{"formula": "V2Nb2TiB6", "sg": "Cmmm", "xc": "DFT-r2SCAN", "field gradient Vzz (Ti) [×10²¹ V/m²]": 1.52, "field gradient's asymmetry (Ti)": 0.73, "quadrupole coupling size (Ti) [MHz]": 9.06, "highest NQR line (Ti) [MHz]": 1.83, "field gradient Vzz (Nb) [×10²¹ V/m²]": 2.24, "field gradient's asymmetry (Nb)": 0.24}
{"formula": "Ca2PdP2O8", "sg": "C2/m", "xc": "DFT-HSE06", "calculated band gap [eV]": 3.7}